Computed values

short-circuited capacitor of tetragonal P4mm PbZr₀.₅Ti₀.₅O₃(001) with VN(001) electrodes, 17 cation planes thick, ending in (Zr,Ti)O2, ordered alloy, rock-salt VN strained to fit the film, abrupt single-domain model, at the interface that the polarization points toward | r2SCAN+rVV10 (remark: not checked against measurements) | Ti(film)–N(electrode) contacts per unit interface area: 3.1 per nm² | closest Ti(film)···N(electrode) contact: 2.10 Å | average contact length d_avg from titanium in the film to nitrogen in the electrode: 2.10 Å | Zr(film)–N(electrode) contacts per unit interface area: 3.1 per nm² | closest Zr(film)···N(electrode) contact: 2.17 Å | average contact length d_avg from zirconium in the film to nitrogen in the electrode: 2.17 Å